Computed values

* amorphous multicomponent oxide with In, Ga and Zn cations in a mole ratio of 3:1:1, O vacancy (charge +1; the missing O was bonded to 3 In and 1 Ga; nearest metals In at 1.9 Å, Ga at 2.0 Å, In at 2.7 Å, In at 2.7 Å and In at 3.6 Å): r2SCAN (remark: not checked against measurements; a learned potential made the glass; this form is never the stable one in HSE06) standard deviation of the whole ESR pattern from In, Ga and H hyperfine splittings 239.4 mT, standard deviation of the whole ESR pattern from In, Ga and H hyperfine splittings (without the nucleus that adds most) 25.0 mT, participation ratio of the spin (as a share of a cell of about 170 atoms) 0.062
* dimerized silicon (100)-(2×1) with one Si–H bond per dimer atom, reaction Si-H* + AlMe2(OiPr) → Si-Me* + AlHMe(OiPr) (ligand's swap with surface hydrogen), 1.18 nm² cell: HSE06-D3(BJ)//r2SCAN+rVV10 (remark: not checked against measurements) adsorption energy before reaction (negative if bound) -0.68 eV, reaction energy (from the separated reactants to the separated products) -0.03 eV, reaction energy (from the separated reactants to the adsorbed products, before desorption) -0.46 eV, desorption energy of the gaseous product 0.43 eV
* elementary step CHNH* → CH* + NH* on θ-CuAl2(001) with Al termination: harmonic transition-state theory on RPBE//rev-vdW-DF2 log10 of the forward rate constant in s⁻¹ (200 °C) 2.6, log10 of the forward rate constant in s⁻¹ (300 °C) 4.5, log10 of the forward rate constant in s⁻¹ (400 °C) 5.7, log10 of the backward rate constant in s⁻¹ (300 °C, per site at unit coverages) -8.0
* gaseous Mo(CO)4(SMe2)⁻, doublet, anion of: tetracarbonyl(dimethyl sulfide)molybdenum: ωB97X-D3(BJ) Hirshfeld charge on the Mo atom 0.07 e, least positive Hirshfeld charge on one carbonyl ligand -0.32 e, most positive Hirshfeld charge on one carbonyl ligand -0.27 e, Hirshfeld charge on the dimethyl sulfide ligand 0.10 e, Hirshfeld spin population on the Mo atom 0.37, lowest Hirshfeld spin population on one carbonyl ligand -0.03
* gaseous Co(iPrCp)2: ωB97M(2)//PBE0-D3(BJ) (remark: a ground state's spin is unsure) energy of the quartet relative to the doublet 144.7 kJ/mol
* amorphous InGaZnO4 (a-InGaZnO4), O atom (bonded to 2 In and 1 Zn at 1.89 to 2.12 Å), defect-free, quenched sample 6: r2SCAN (remark: such values missed their lab check; a learned potential made the glass) quadrupole coupling C_Q of ¹⁷O -4.02 MHz, field-gradient asymmetry η 0.85
* SiF4 adsorbed on a bare AlN(10-10) slab, coverage 1.08 per nm², reacted: split into SiF3 (on Al and N) and F (on Al), 1 Si-F bond opened: RPBE-D3//r2SCAN+rVV10 (remark: not checked against measurements; other products may be lower) reactive adsorption energy from the gas (negative if exothermic) -3.24 eV
* extra copper atom in amorphous hydrogenated silicon carbide (a-SiC:H) with H content of 42%, charge 0, mean over cells' lowest sites: r2SCAN (remark: this method missed its lab check; the glass is a bond-switching model) distance from Cu to its nearest atom 1.74 Å
* symmetrical [1-10] tilt boundary on the (337) plane (Σ = 67) in f.c.c. gold: PBEsol (remark: the same calculation in r2SCAN missed its lab check; a lower structure may exist; may depend on the cell's size) grain boundary energy 0.368 J/m²
* rhombohedral Sb2Te3 (space group R-3m, no. 166), interstitial aluminum: r2SCAN+rVV10 with HSE06 band edges (remark: a lower state may be missing; a further charge may be stable; a charge may not be stable; this method missed its lab check) highest stable charge 3 e, lowest stable charge 1 e
* ZrO2/SiO2/(001) Si heterostructure, mean line of the regular O atoms inside the amorphous ZrO2 in a stack: PBEsol on HSE06 geometries (remark: one small model of the interface) standard deviation over atoms of the initial-state O 1s shift 0.20 eV
* gas-phase reaction CoCp(CO)2 + SiH(NH2)3 → CoH(CO)2 + Si(NH2)3(cyclo[CHCHCHCHCH]), second reactant: a molecular model of a hydride on nitride; surface modeled: silicon nitride: PW6B95-D3(BJ)//ωB97X-D3(BJ) (remark: not checked against measurements) reaction enthalpy at 298 K 191.6 kJ/mol
* CuAu-I ordered In0.5Ga0.5As (space group P-4m2, no. 115), substitutional silicon impurity at the indium site, an ordered alloy, in its lowest form at each charge: r2SCAN (remark: not checked against measurements) lowest principal value of the elastic dipole (positive if it expands the crystal) (charge +1, Fermi level at the valence band top) -8.0 eV, middle principal value of the elastic dipole (positive if it expands the crystal) (charge +1, Fermi level at the valence band top) -3.9 eV, highest principal value of the elastic dipole (positive if it expands the crystal) (charge +1, Fermi level at the valence band top) -3.9 eV
* MgO, substitutional phosphorus impurity at the magnesium site, charge +3: r2SCAN distance from P to O (the 6 nearest O) 1.75 Å, stretching force constant between P and O (the 6 nearest O) 3.0 eV/Å²
* amorphous In-Ga oxide (In:Ga = 1:1), O atom (bonded to 4 In; 3.28 Å from the defect) at an O vacancy (charge +2; the missing O was bonded to 2 In and 1 Ga; nearest metals Ga at 2.5 Å, In at 2.5 Å, In at 2.6 Å, Ga at 2.7 Å and In at 3.4 Å): LAK on r2SCAN geometries (remark: such values missed their lab check; a learned potential made the glass) quadrupole coupling C_Q of ¹⁷O -2.45 MHz
* non-crystalline In-Ga oxide of metal composition In:Ga = 1:5, O atom (bonded to 3 Ga; 3.33 Å from the defect) at interstitial H (charge +1; as a hydroxyl; nearest metals Ga at 2.3 Å, Ga at 2.4 Å, Ga at 2.5 Å, Ga at 2.8 Å and Ga at 3.4 Å): LAK on r2SCAN geometries (remark: such values missed their lab check; a learned potential made the glass; includes a lasting rearrangement of the glass) quadrupole coupling C_Q of ¹⁷O 4.88 MHz